DFT results

PBE+D3(BJ) predicts that an As atom occupying a S lattice site (site 7 of 7) in trigonal Sn₄S₇Se (No. 156) (on 1 of 21 sublattice sites) has a lattice parameter a of 3.718 Å, a c of 22.65 Å, a mean dopant-site bond length (CN = 3) of 2.702 Å and a change in average atomic volume of -1.243 %. GGA-PBEsol gives monoclinic Al₂AsSb (No. 8) a lattice parameter a of 7.253 Å, a b-axis lattice constant of 4.188 Å, a c of 7.272 Å, a ρ_calc of 3.996 g/cm^3, an average nearest-neighbour interatomic distance of 2.518 Å and a mean nearest-neighbour (NN) distance of arsenic for a coordination number of 4 of 2.512 Å. PBE+D3(BJ) predicts that orthorhombic WNbSe₄ (No. 59) has a lattice parameter a of 3.352 Å, a b-axis lattice constant of 12.62 Å, a c of 5.801 Å, a ρ_calc of 8.022 g/cm^3, an average nearest-neighbour interatomic distance of 2.547 Å and a mean interlayer d-spacing of 6.310 Å. GGA-PBEsol gives a Se atom occupying an As lattice site (site 3 of 3) in trigonal Ga₂AsSb (No. 156) (on 1 of 9 sublattice sites) a lattice parameter a of 4.179 Å, a c of 20.49 Å, a mean dopant-site bond length (CN = 4) of 2.611 Å and a change in average atomic volume of 0.869 %. GGA-PBE predicts that a sheet of HfZrSe4 has a lattice parameter a of 3.784 Å, a b-axis lattice constant of 6.555 Å, an average nearest-neighbour interatomic distance of 2.690 Å, a z_max − z_min of the atomic positions of 3.159 Å and a mean nearest-neighbour (NN) distance of selenium for a coordination number of 3 of 2.695 Å. GGA-PBE predicts that ReFe3 (P63/mmc) has a lattice parameter a of 5.083 Å, a c of 4.048 Å, a ρ_calc of 12.97 g/cm^3, an average nearest-neighbour interatomic distance of 2.490 Å and a minimum atomic pair distance r_min of 2.480 Å. GGA-PBE predicts that an I atom occupying a Se lattice site in a sheet of GeSSe (on 1 of 12 sublattice sites) has a lattice parameter a of 3.546 Å, a z_max − z_min of the atomic positions of 3.606 Å, a mean dopant-site bond length (CN = 3) of 3.132 Å and a change in the in-plane area per atom of 0.639 %. GGA-PBE predicts that a 2D slab of BC₈ (intermediate pair configuration) has a lattice parameter a of 7.545 Å, a z_max − z_min of the atomic positions of 0.000 Å and a minimum B–B separation of 2.508 Å. PBE+D3(BJ) gives monoclinic ZrHf₂Se₆ (No. 12) a lattice parameter a of 19.33 Å, a b-axis lattice constant of 3.727 Å, a c of 6.062 Å, a ρ_calc of 7.011 g/cm^3, an average nearest-neighbour interatomic distance of 2.670 Å and a lattice parameter β (conventional cell) of 90.04 degrees. GGA-PBEsol predicts that an Ag atom occupying a Fe lattice site in skutterudite iron triantimonide (on 1 of 8 sublattice sites) has a lattice parameter a of 9.094 Å, a mean dopant-site bond length (CN = 6) of 2.710 Å and a change in average atomic volume of 1.749 %. r²SCAN gives Ag12Sn3Sb (Pmm2) a lattice parameter a of 4.804 Å, a b-axis lattice constant of 6.065 Å and a c of 10.43 Å. GGA-PBE gives a Hf atom occupying a Ti lattice site (site 1 of 2) in orthorhombic Ti₃ZrO₈ (No. 21) (on 1 of 9 sublattice sites) a lattice parameter a of 5.478 Å, a b-axis lattice constant of 10.09 Å, a c of 5.485 Å, a mean dopant-site bond length (CN = 6) of 2.075 Å and a change in average atomic volume of 1.881 %. GGA-PBEsol gives dolomite MgCaC₂O₆ (No. 148) a lattice parameter a of 4.818 Å and a c of 15.85 Å. In experiments on MgCaC2O6 (R-3), a = 4.84, c = 15.95 Å (dolomite). PBE+D3(BJ) gives orthorhombic ReMoS₄ (No. 51) a lattice parameter a of 12.05 Å, a b-axis lattice constant of 3.108 Å, a c of 5.440 Å, a ρ_calc of 6.692 g/cm^3, an average nearest-neighbour interatomic distance of 2.386 Å and a mean interlayer d-spacing of 6.024 Å. GGA-PBEsol predicts that alpha-PbO2-type germanium(IV) oxide (No. 60) has a lattice parameter a of 4.326 Å, a b-axis lattice constant of 5.346 Å, a c of 4.792 Å, a ρ_calc of 6.271 g/cm^3, an average nearest-neighbour interatomic distance of 1.875 Å and a minimum atomic pair distance r_min of 1.875 Å. Experiment gives GeO2 (phase not stated) a density of 4.28 g/cm³. r²SCAN gives an Au atom occupying a Mg lattice site (next to 8 Mg) in cubic Mg₃Ca (No. 225) (on 1 of 24 sublattice sites) a lattice parameter a of 7.393 Å, a mean dopant-site bond length (CN = 8) of 3.016 Å and a change in average atomic volume of -2.418 %.